Simulation summary

formula  case  method  remark  core-level Cl 2p3/2 binding energy (from the vacuum level of the adsorbate-free surface, calibrated to one measured line) [eV]
non-crystalline SiO2 carrying 4.1 OH per nm² of surface  Cl atom (in ClHSi; bonded to Si) of the adsorbed product of the step O-H* + O-SiHCl2* → (O)2SiHCl* + HCl (earlier: SiHCl3 binds at O-H and loses Cl as HCl), θ = 0.69 nm⁻²  HSE06 ΔSCF on r2SCAN+rVV10 geometries  its lab check passed, but had no case like this; one small patch, and a learned potential made the glass; the surface is metastable, as it has a lower form; the product may have lower forms  205.97